Q: What does r2SCAN meta-GGA give for rhombohedral Yb<sub>3</sub>Ni<sub>7</sub>B<sub>2</sub> (R-3m)?
A: The volume is 12.8 A^3/atom.

Q: What does r2SCAN meta-GGA give for tetragonal RaBa<sub>3</sub>SrO(O<sub>2</sub>)<sub>4</sub> (P4/nmm)?
A: The volume is 17.1 A^3/atom.

Q: What does r2SCAN meta-GGA give for orthorhombic LiGdZn<sub>6</sub>Ni<sub>8</sub>(CN)<sub>32</sub> (P222)?
A: The volume is 16.0 A^3/atom.

Task: estimate the r2SCAN meta-GGA result for Nb4Mo4PdHg3 (C2/m).
Answer: volume 17.6 A^3/atom

Q: What does r2SCAN meta-GGA give for orthorhombic ordered Ga<sub>0.75</sub>Al<sub>0.25</sub>N (Pmn2<sub>1</sub>)?
A: The volume is 11.2 A^3/atom.

Task: estimate the r2SCAN meta-GGA result for tetragonal Pt<sub>2</sub>Ag<sub>2</sub>B (P4/mbm).
Answer: volume 15.3 A^3/atom

Task: estimate the r2SCAN meta-GGA result for LiCuAl2S4 (P21).
Answer: volume 19.0 A^3/atom

Task: estimate the r2SCAN+rVV10 result for orthorhombic IrOsSbTeS<sub>2</sub> (Pca2<sub>1</sub>) (spin polarisation off).
Answer: volume 18.5 A^3/atom

Q: What does r2SCAN+rVV10 give for tetragonal Ba<sub>2</sub>PdO<sub>2</sub>Cl<sub>2</sub> (I4/mmm)?
A: The volume is 20.4 A^3/atom.

Task: estimate the r2SCAN meta-GGA result for monoclinic AgAuAl<sub>2</sub>O<sub>4</sub> (P2/m).
Answer: volume 11.1 A^3/atom

Task: estimate the r2SCAN+rVV10 result for hexagonal CsSmS<sub>2</sub> (P6<sub>3</sub>/mmc).
Answer: volume 29.9 A^3/atom

Task: estimate the r2SCAN meta-GGA result for tetragonal Ta<sub>41</sub>Sb<sub>8</sub>Se<sub>8</sub> (P4/mmm).
Answer: volume 20.9 A^3/atom

Q: What does r2SCAN+rVV10 give for tetragonal Ta<sub>4</sub>HgSe (P4mm)?
A: The volume is 19.1 A^3/atom.

Task: estimate the r2SCAN meta-GGA result for tetragonal YIr<sub>4</sub>B<sub>4</sub> (P4<sub>2</sub>/n) (spin polarisation off).
Answer: volume 12.7 A^3/atom

Task: estimate the r2SCAN+rVV10 result for stannite Cu<sub>2</sub>ZnGeTe<sub>4</sub>.
Answer: volume 26.8 A^3/atom

Task: estimate the r2SCAN+rVV10 result for orthorhombic CsNaUS<sub>3</sub> (Cmcm).
Answer: volume 28.5 A^3/atom

Task: estimate the r2SCAN+rVV10 result for Cu3Ga4Se8 (C2).
Answer: volume 22.2 A^3/atom

Q: What does r2SCAN meta-GGA give for rhombohedral ordered Rb<sub>0.4</sub>Na<sub>0.6</sub>LuO<sub>2</sub> (R-3m)?
A: The volume is 14.4 A^3/atom.

Q: What does r2SCAN meta-GGA give for tetragonal Ca<sub>9</sub>W<sub>2</sub>O<sub>9</sub> (P4/nmm)?
A: The volume is 13.9 A^3/atom.

Task: estimate the HSE06 hybrid DFT result for orthorhombic CaAl<sub>2</sub>ON<sub>2</sub> (Cmc2<sub>1</sub>).
Answer: volume 12.2 A^3/atom

Q: What does r2SCAN+rVV10 give for rhombohedral YGaS<sub>2</sub> (R-3m)?
A: The volume is 23.6 A^3/atom.

Task: estimate the r2SCAN+rVV10 result for monoclinic CsNb<sub>3</sub>SnSb<sub>2</sub> (C2/m).
Answer: volume 26.9 A^3/atom

Q: What does HSE06 hybrid DFT give for YSb3O6 (R-3)?
A: The volume is 16.7 A^3/atom.

Q: What does r2SCAN meta-GGA give for tetragonal ScPa<sub>3</sub>N<sub>4</sub> (P4/nmm)?
A: The volume is 14.3 A^3/atom.